Calculated properties

## 1T-NbSe₂, Re_Nb defect, substituted fraction x = 1/9
HSEsol results
DOS near E_F (about ±0.4 eV): 0.336 states/eV per atom

## NbIrPb (F4̄3m)
HISS results
compression modulus: 192 GPa

## TiTaAl4 (Cmcm)
WC results
remark: doubtful: it includes the strain energy of another functional's geometry
formation enthalpy: -0.34 eV/atom

## K₂NaGaI₄ (P2/m)
DFT-HSE06 results
unit-cell parameter a: 8.411 Å
lattice constant b: 4.844 Å
lattice parameter c: 8.429 Å